## MnP-type nickel monosilicide in Pnma, Ge-on-Ni substitution (Ge(Ni))
GGA-PBEsol results
remark: not checked against measurements
hydrostatic strain-induced shift in formation energy at ΔV/V = -1.5%: 144 meV
hydrostatic strain-induced shift in formation energy at ΔV/V = +1.5%: -143 meV
ΔEf at -2% biaxial strain in the (001) plane: 269 meV
ΔEf at +2% biaxial strain in the (001) plane: -347 meV
formation energy relative to the unstrained crystal at -1% strain under [100] uniaxial stress: -5 meV
formation energy relative to the unstrained crystal at +1% strain under [100] uniaxial stress: -3 meV